formula; symmetry; system; method; remark; cleavage energy [J m⁻²]
Sn3S2Se4; Cm, No. 8; 2D form, 2-layer-thick film; PBE+D3(BJ); -; 0.4
NbSSe; P6_3mc, No. 186; 2D form, 1-layer; PBE+D3(BJ); -; 0.5
SnGeS2Se2; Pm, No. 6; 2D form, 3-layer-thick film; PBE+D3(BJ); -; 0.4
As2Se3; P21/c; sheet, 1 layer; SevenNet-0+D3(BJ) (machine-learned potential); doubtful: it relaxed to a cell whose proportions differ from the given one's by over 8%; 0.4